Calculated properties

We ran GW (G0W0@r2SCAN) on ordered Sr0.75Ca0.25Br2 (I4/mmm) and found that its computed minimum vertical band gap is 6.301 eV. When wurtzite BP (+1.5% biaxial strain in the (10-10) plane) is calculated with PBEsol+D3(BJ), the computed energy band gap is 0.83 eV. Measurements on unstrained BP (zinc blende, F-43m) find a band gap of 2.0 eV. We ran rev-vdW-DF2 on ordered Zn0.25Cd0.75Te (R3m) (remark: without LO-TO splitting) and found that its highest phonon wavenumber at q = 0 (without LO–TO splitting) is 191 cm^-1. We ran PBEsol on PtRuCuAl (P42/mmc) (on the lattice of PtAgCuAl) and found that its mean density of states in a window of roughly ±0.2 eV centred on E_F is 1.255 states/eV per atom. We ran PBEsol on GeNbSi5Ti2 (C2) and found that its average volume per atom is 14.3 Å³ per atom. When MnPZn (P4/nmm) is calculated with MACE-MPA-0 (machine-learned potential), the C44 is 38.18 GPa, the ν_H is 0.340, the v_L (polycrystal) is 5.621 km s⁻¹, the S-wave velocity of the polycrystalline material is 2.769 km s⁻¹ and the θ_D from elastic constants is 391.1 K. When HfO4Sn (Cmmm) (-4.5% biaxial strain in the (001) plane) is calculated with r2SCAN, the E_strain is 62.29 meV/atom and the average of the two in-plane principal stresses (tension taken as positive) is -18.45 GPa. We ran r2SCAN on Cu4InSn (F-43m) and found that its average volume per atom is 15.0 Å³ per atom. When CdCl3Fr (Pm-3m) (+2.25% shear strain between [110] and [001]) is calculated with r2SCAN (remark: without LO-TO splitting), the highest phonon wavenumber at q = 0 (without LO–TO splitting) is 223 cm^-1. We ran PBEsol on ordered CeCoSi1.5Ge1.5 (C2) and found that its v_L (polycrystal) is 5.501 km s⁻¹, its S-wave velocity of the polycrystalline material is 3.079 km s⁻¹ and its θ_D from elastic constants is 400.7 K. We ran HSE06 on CGeSi2 (Fmm2) (-2.4% uniaxial strain along [001]) and found that its average volume per atom is 16.1 Å³ per atom. When Al3Cu2Rh (P-3m1) is calculated with rev-vdW-DF2, the formation energy is -0.51 eV atom⁻¹. When In2TaNbO8 (P2) is calculated with r2SCAN, the ε(0) is 18.3. When Al4Co2Rh (R-3m) is calculated with optPBE-vdW, the average volume per atom is 13.7 Å³ per atom. When ordered MgS0.25Te0.75 (Cm) (+2% biaxial strain in the (001) plane, other dimensions held) is calculated with rMS-RPBEl, the E_strain is 6.355 meV/atom and the average of the two in-plane principal stresses (tension taken as positive) is 1.565 GPa. We ran DD-r2SCANH on ClH2HgN (Pmma) (+0.5% uniaxial strain along [010]) and found that its computed energy band gap is 4.99 eV. When BiNaO6Zr2 (R3) is calculated with HSE03+SOC, the θ_D from elastic constants is 441.9 K. When CHf2N2Zr (I4mm) is calculated with PBEsol, the in-plane ρλ product is 8.727 10⁻¹⁶ Ω m², the ρλ product along [001] is 15.08 10⁻¹⁶ Ω m², the ν_H is 0.218, the v_L (polycrystal) is 6.705 km s⁻¹, the S-wave velocity of the polycrystalline material is 4.024 km s⁻¹ and the θ_D from elastic constants is 581.7 K. When CoNiRuW (Pmmm) (+3% biaxial strain in the (001) plane, other dimensions held) is calculated with r2SCAN+rVV10, the magnetic moment is 0.34 μB/atom. When ordered Hf0.75Ti0.25O2 (C2/m) (-0.8% biaxial strain in the (001) plane) is calculated with vdW-DF, the computed minimum vertical band gap is 2.397 eV. When KNa2P (Pmmn) is calculated with HSE06, the computed minimum vertical band gap is 0.864 eV. When Al6ScY2 (P6/mmm) (on the lattice of Y2ScGa6) is calculated with optB88-vdW (remark: doubtful), the mean density of states in a window of roughly ±0.2 eV centred on E_F is 0.574 states/eV per atom. When delta-Al3Pd2 (+2% biaxial strain in the (11-20) plane, other dimensions held) is calculated with EAM (force field), the E_strain is 6.344 meV/atom and the average of the two in-plane principal stresses (tension taken as positive) is 2.767 GPa. We ran LDA on Pb3S2Se2Zn (R3m) (remark: doubtful: the gap is so narrow that the bands may be crossed or inverted) and found that its computed minimum vertical band gap is 0.296 eV.